Calculated properties

According to transition-state theory on ωB97M-V//r2SCAN+rVV10, the reaction O-[C3H9Si]* + LaCp3 → O-La(C5H5)2* + [C3H9Si]C5H5 (LaCp3 = tris(cyclopentadienyl)lanthanum) at a full inhibitor layer of (dimethylamino)trimethylsilane (bound by SiMe3(NMe2) + H* → SiC3H9* + C2H7N; 2.5 per nm²), less one molecule per cell, on amorphous HfO₂ with 6.7×10¹⁴ OH/cm² (at a gas pressure of 10 Pa, in a 1.19 nm² simulation cell) (remark: not checked against measurements; a spectator ligand has slipped on or left its metal; one patch of a glass that a learned potential made; with estimated vibrations) has a log10 of the net rate per site in s⁻¹, ignoring competing reactions (150 °C) of -18.6, a log10 of the net rate per site in s⁻¹, ignoring competing reactions (250 °C) of -13.9 and a log10 of the net rate per site in s⁻¹, ignoring competing reactions (350 °C) of -12.1.

At the optB88-vdW//r2SCAN+rVV10 level, tetrakis(dimethylamido)hafnium adsorbed on a full inhibitor layer of aniline (bound by aniline → C6H6N* + ½ H2; 3.9 per nm²) on bare Cu(100) (1.01 nm² cell) (remark: not checked against measurements) shows a molecular adsorption energy (negative if bound) of -1.03 eV.